Crystal & Symmetry & Theory & Result \\
\hline
chromium metal (Cr) & Im$\bar{3}$m, No. 229 & WC & density of states N(E) averaged over approximately E$_{F}$ ± 0.4 eV 0.733 states/eV per atom \\
B2 TaMo & - & PBE & density of states N(E) averaged over approximately E$_{F}$ ± 0.4 eV 0.702 states/eV per atom; ΔH$_{mix}$ from the Im$\bar{3}$m end members Mo and Ta -188.4 meV/atom \\